According to r2SCAN meta-GGA, Sn2HfGeN4 (Cm) (+3% uniaxial strain along [010]) has an energy relative to the unstrained cell of 7.560 meV/atom and a uniaxial stress, positive in tension of 5.183 GPa.
At the r2SCAN meta-GGA level, AlSiCN (P3m1, #156) (+1.2% biaxial strain in the (0001) plane) shows an energy relative to the unstrained cell of 5.082 meV/atom and a mean in-plane stress, positive in tension of 6.392 GPa.
According to DFT (PBEsol), BaSr₂CaO₄ (Cmmm, #65) (-1.6% biaxial strain in the (001) plane) has an energy relative to the unstrained cell of 4.973 meV/atom and a mean in-plane stress, positive in tension of -3.003 GPa.
At the DFT-LDA level, wurtzite MgSe (P6₃mc, #186) (-0.75% uniaxial strain along [11-20]) shows an energy relative to the unstrained cell of 0.194 meV/atom and a uniaxial stress, positive in tension of -0.326 GPa.
According to DFT (PBEsol), cubic TiS₂ (-1.5% biaxial strain in the (110) plane) has an energy relative to the unstrained cell of 3.014 meV/atom and a mean in-plane stress, positive in tension of -1.765 GPa.
At the CHGNet 0.3.0 (machine-learned potential) level, Cs₂NaRhF₆ (Fm3̄m, #225) (+4.5% biaxial strain in the (001) plane, other dimensions held) shows an energy relative to the unstrained cell of 12.53 meV/atom and a mean in-plane stress, positive in tension of 2.308 GPa.
According to SevenNet-0 (machine-learned potential), MnNi3Ga2 (P-3m1) (+1.5% biaxial strain in the (0001) plane, other dimensions held) has an energy relative to the unstrained cell of 5.726 meV/atom and a mean in-plane stress, positive in tension of 4.781 GPa.
According to DFT (PBEsol), CsPbTlCl₆ (P312, #149) (-1% biaxial strain in the (11-20) plane) has an energy relative to the unstrained cell of 0.219 meV/atom and a mean in-plane stress, positive in tension of -0.092 GPa.
According to EAM (force field), TaNi5 (P-62m) (-4.5% uniaxial strain along [0001]) has an energy relative to the unstrained cell of 15.28 meV/atom and a uniaxial stress, positive in tension of -8.594 GPa.
At the CHGNet 0.3.0 (machine-learned potential) level, zinc-blende GaN (F-43m) (-1.6% biaxial strain in the (001) plane) shows an energy relative to the unstrained cell of 3.865 meV/atom and a mean in-plane stress, positive in tension of -3.363 GPa.
According to PET-OMAD-S (machine-learned potential), BaCu2As2 (P4/nmm) (+2.4% shear strain between [001] and [100]) has an energy relative to the unstrained cell of 1.702 meV/atom and a shear stress of 1.216 GPa.
According to BLYP+U, HfTiN2O (I4mm) (+1.6% biaxial strain in the (110) plane) has an energy relative to the unstrained cell of 8.764 meV/atom and a mean in-plane stress, positive in tension of 5.214 GPa.
According to Stillinger-Weber (force field), CdZn₃Se₄ (R3m, #160) (+2.4% biaxial strain in the (11-20) plane, other dimensions held) has an energy relative to the unstrained cell of 12.35 meV/atom and a mean in-plane stress, positive in tension of 3.386 GPa.
According to GFN1-xTB (tight binding), Ge₃Si (R3m, #160) (-1% biaxial strain in the (0001) plane) has an energy relative to the unstrained cell of 2.258 meV/atom and a mean in-plane stress, positive in tension of -1.536 GPa.
According to CHGNet 0.3.0 (machine-learned potential), LiRuF₆ (P312, #149) (+1% biaxial strain in the (11-20) plane) has an energy relative to the unstrained cell of 0.382 meV/atom and a mean in-plane stress, positive in tension of 0.460 GPa.
At the r2SCAN meta-GGA level, Sn₂Ge₂SSe₃ (R3m, #160) (-0.75% uniaxial strain along [11-20]) shows an energy relative to the unstrained cell of 0.206 meV/atom and a uniaxial stress, positive in tension of -0.330 GPa.